DFT results

formula; case; functional; remark; core-level Ga 2p binding-energy shift (relative to its element's mean in the defect-free film) [eV]
amorphous InGaZnO4 with a low mass density of 5.53 g cm⁻³; "Ga atom (with a share of the trapped electrons; neighbours O at 1.88, 1.93 and 1.95 Å; nearest metal Zn at 2.55 Å; 1.63 Å from the defect) at an O vacancy (charge 0; the missing O was bonded to 1 In, 1 Ga and 2 Zn; nearest metals Ga at 1.6 Å, Zn at 1.8 Å, In at 2.2 Å, Zn at 2.6 Å and Ga at 3.5 Å)"; LAK ΔSCF on r²SCAN geometries; "not checked against measurements; a learned potential made the glass"; -0.45